When Y2W3O12 in C2/c is calculated with HSE06 hybrid DFT, the calculated lowest direct bandgap is 5.38 eV, the crystal density is 6.63 g/cm³ and the signed distance to the hull of all other phases (positive above) is 45 meV atom⁻¹. When Y2W3O12 (Pbcn) is measured, the density is 4.4 g/cm³.

When RbReO4 in I41/a is calculated with a fit to the RPA's screening (on r²SCAN's bands), the range-separation parameter μ is 1.33 Å⁻¹.

We ran r²SCAN+rVV10 on Rh3Te8 in R-3 and found that its bulk modulus K is 72 GPa.

We ran r²SCAN+rVV10 on B5As3S3 in Cc and found that its shear elastic modulus is 102 GPa and its Young's modulus is 236 GPa.

When CuAl2PN4 in Pmn2_1 is calculated with r²SCAN+rVV10, the heat of formation is -1.05 eV/atom.

When Ta49Ni11Si12 in P422 is calculated with r2SCAN meta-GGA, the heat of formation is -0.45 eV/atom.

When HfTi2N in Cmmm is calculated with r2SCAN meta-GGA, the calculated electronic band gap is 0.00 eV.

We ran r2SCAN meta-GGA on Zn2OSe in I-42d and found that its heat of formation is -1.14 eV/atom.